Calculated properties

formula	system	method	d(Al–O) at the transition state for the bond being cleaved [Å]	ν‡ (magnitude of the imaginary frequency, fixed slab) [cm^-1]	ZPE(TS) − ZPE(reactant state) [eV]
the reaction Al(C2H5)(acac)* → Al(C2H5)* + acac* on Al-terminated Ni2Al3(10-11)	acac: acetylacetonate	rev-vdW-DF2	3.27	54	-0.04